Crystal	Symmetry	System	Theory	Remark	Result
HfTi2SiC4	P3m1	+1.6% biaxial strain in the (0001) plane, other dimensions held	r2SCAN meta-GGA	-	E(ε) − E(0) 8.132 meV/atom; mean biaxial stress (tension positive) 6.063 GPa
TaNiSi	F-43m	-	DFT (PBEsol)	-	bulk modulus B 203 GPa
Na2LaTlI6	R3	at 3 GPa	DFT (PBEsol)	-	min. optical phonon freq. at Γ (imag. as negative) 20.56 cm-1; mean electronic dielectric constant ε∞ 4.876; isotropically averaged refractive index n(λ → ∞) 2.208; optical anisotropy Δn (ne − no) -0.014
ScHfGa6	P4/mmm	-	r2SCAN meta-GGA	doubtful	D(E) averaged from about 0.2 eV below to about 0.2 eV above EF 0.226 states/eV per atom
Hf2Ti2CN3	P3m1	-	SevenNet-l3i5 (machine-learned potential)	-	volume 11 Å³ per atom
Sn2SiGe2	Cm	-	r2SCAN meta-GGA	without LO-TO splitting	maximum zone-center phonon frequency (no LO-TO splitting) 371 cm-1
HfRhAu2	P4/mmm	-	PET-OMat-S (machine-learned potential)	-	stiffness matrix element C44 77.23 GPa; ν (Hill average) 0.417; longitudinal sound velocity vl (polycrystalline) 3.648 km s⁻¹; vt (polycrystal) 1.379 km s⁻¹; Debye temperature derived from elastic moduli 180.4 K
LaTiNi2	Amm2	-	optB86b-vdW	-	avg. Fermi velocity vF 2.343 10⁵ m/s